We ran HSE06+D3(BJ) on In2BiSbS2 (Cm) and found that its theoretical smallest valence-to-conduction band gap at the same k-point is 1.249 eV, its hole eff. mass (directional harmonic avg.) is 0.355 m_0, its G_H is 10.80 GPa, its Hill-averaged Young's modulus is 27.51 GPa and its Poisson's ratio (Voigt–Reuss–Hill average) is 0.274.
We ran HSE06 on calcite CaCO3 (R-3c) (at 5 GPa) and found that its theoretical smallest valence-to-conduction band gap at the same k-point is 7.327 eV.
We ran mBEEF on tetragonal cadmium zinc tin selenide (CdZnSnSe4) (I-4) (+2% biaxial strain in (001), no Poisson relaxation) and found that its theoretical smallest valence-to-conduction band gap at the same k-point is 1.384 eV.
We ran rVV10 on orthorhombic tricarbon disulfide (Cmce) (0.5 GPa) and found that its theoretical smallest valence-to-conduction band gap at the same k-point is 1.554 eV.
When tetragonal scandium aluminum nitride (ScAlN2) (I4_1/amd) (under biaxial strain of -0.75% in the (001) plane) is calculated with PBE0, the theoretical smallest valence-to-conduction band gap at the same k-point is 2.914 eV.
When Zn5S3Se2 (R3m) is calculated with GGA-PBEsol, the theoretical smallest valence-to-conduction band gap at the same k-point is 1.421 eV.
We ran GLLB-SC on double perovskite strontium aluminum niobate (+1% biaxial strain in (110), no Poisson relaxation) and found that its theoretical smallest valence-to-conduction band gap at the same k-point is 5.366 eV.
When Ca2AuAs (Fm-3m) is calculated with MS0, the theoretical smallest valence-to-conduction band gap at the same k-point is 0.360 eV.
When tetragonal selenious anhydride (P4_2/mbc) is calculated with GW (G₀W₀@r2SCAN), the theoretical smallest valence-to-conduction band gap at the same k-point is 5.833 eV.
When monoclinic SnMg2S3O (Cm) is calculated with MS1, the theoretical smallest valence-to-conduction band gap at the same k-point is 0.873 eV.
When ScInAl2N4 (C2/m) (-0.8% biaxial strain in the (100) plane) is calculated with GW (G₀W₀@r2SCAN), the theoretical smallest valence-to-conduction band gap at the same k-point is 3.422 eV.
When rhombohedral CuBa2O2I (R-3m) is calculated with GGA-PBEsol, the theoretical smallest valence-to-conduction band gap at the same k-point is 2.151 eV.
When Ba2SSe (R-3m) is calculated with GGA-PBEsol, the theoretical smallest valence-to-conduction band gap at the same k-point is 2.047 eV.
We ran HISS on monoclinic Ga2In2S3Se (Cm) (under biaxial strain of +1% in the (100) plane) and found that its theoretical smallest valence-to-conduction band gap at the same k-point is 2.015 eV.
In the lab, unstrained PtS (P42/mmc) shows a band gap of 0.64 eV (thermal gap). We ran M08-HX on PtS (P42/mmc) (-2.4% biaxial strain in the (110) plane) and found that its theoretical smallest valence-to-conduction band gap at the same k-point is 4.778 eV.
When SnGe2Si5 (Pmm2) is calculated with HSE06, the theoretical smallest valence-to-conduction band gap at the same k-point is 0.986 eV.